First-principles data

| compound | symmetry | system | functional | electronic DOS in a window of about ±0.2 eV centered on the Fermi energy [states/eV per atom] |
|---|---|---|---|---|
| HfTi₂Si₂ | I4/mmm | (110) biaxial strain, ε = -2.4% | GGA-PBEsol | 0.686 |